Q: What does r2SCAN+rVV10 give for triclinic ZnSi2Bi2 (P-1)?
A: The calculated density is 7.09 g/cm^3, the energy relative to competing phases is 69 meV atom⁻¹, the E_coh per atom is 3.21 eV per atom and the density of states at the Fermi energy is 0.15 per eV per atom.

Task: estimate the DFT-r2SCAN result for the (10-2) surface of Be2GaAl5Si2N10 (P21).
Answer: surface formation energy 2.04 J/m^2

Task: estimate the DFT-r2SCAN result for the (100) tetragonal InVO4 surface (I41/amd).
Answer: surface formation energy 0.58 J/m^2

Q: What does r2SCAN+U give for orthorhombic MnFeIn2O6 (Pmmn)?
A: The formation enthalpy is -1.89 eV per atom.

Q: What does DFT-r2SCAN give for monoclinic Bi2O3 (C2/c)?
A: The electronic contribution to the dielectric constant from r2SCAN is 6.80.

Q: What does DFT-r2SCAN give for the (010) surface of Li3WO4(OH) (P-1)?
A: The surface formation energy is 0.43 J/m^2.

Q: What does DFT-r2SCAN give for triclinic Cs2EuO2 (P-1) (remark: the magnetic order is undecided)?
A: The magnetization M is 1.29 μ_B/atom.

Task: estimate the DFT-r2SCAN result for tetragonal VFe4Si2 (P42/mnm).
Answer: cell volume per atom 12.3 A^3/atom

Q: What does r2SCAN+U give for monoclinic Cu9Mg8Fe3Sb4O27 (Cm)?
A: The compression modulus is 131 GPa.

Q: What does DFT-r2SCAN give for rhabdophane-type YPO4?
A: The formation enthalpy is -3.25 eV per atom.

Q: What does DFT-r2SCAN give for tetragonal Rh4Ga2P (P4/mmm)?
A: The cell volume per atom is 13.8 A^3/atom.

Task: estimate the DFT-r2SCAN result for the (111) tetragonal CoNiB surface (P4/mbm).
Answer: WF 4.75 eV